First-principles data

1. zinc oxide in P63mc, No. 186, substitutional Sn on the Zn site at a perfect basal ⟨a⟩ screw dislocation, Burgers vector 1/3⟨11-20⟩, line along ⟨11-20⟩, core structure: shuffle set, in the middle of a six-membered ring, one defect per 12.9 Å of line: r2SCAN distance from Sn to its nearest atom (at the core, charge +2) 2.01 Å, Löwdin charge of Sn (at the core, charge +2) 1.56 e, distance of its best site from the core's centre (charge +2) 4.0 Å, excess Voronoi volume of its best site in the clean core (charge +2) -0.1 %
2. excess Sn atom dissolved in P-doped SiO2 glass with P:Si of 1:8, net charge +2, mean of per-cell minimum-energy sites: r2SCAN (remark: this method missed its lab check; the glass is a bond-switching model) distance from Sn to its nearest atom 2.09 Å